Computed values

[PBEsol ΔSCF on r2SCAN+rVV10 geometries] adsorbate-free Pt (111) facet, surface Pt atom (bonded to H and 9 Pt, and to Si of the adsorbate; 0.2 Å above the adsorbate-free surface's top heavy atom; one of 2 alike) beside reacted SiH2Cl2 (split into Cl2Si (on Pt) and 2 × H (on Pt)), 0.94 nm⁻² coverage (remark: its lab check passed, but had no case like this; other products may be lower): Pt 4f7/2 binding energy (referenced to the Fermi level, calibrated to one measured line) = 71.59 eV, platinum 4f7/2 core-electron binding energy shift (ΔCEBE) from the same level in the substrate = 0.52 eV
[RPBE ΔSCF on r2SCAN+rVV10 geometries] bare Co(0001), Pt atom (bonded to 7 C) of intact adsorbed Pt(MeCp)Me3, coverage 1.19 per nm² (remark: its lab check passed, but had no case like this; its calibration, in a metal, may not carry over; at best metastable, as a reacted form is lower; a charge-transfer final state, so the main line may lie higher; less sure for a transition metal in a compound): Pt 4f7/2 binding energy (referenced to the Fermi level, calibrated to one measured line) = 73.22 eV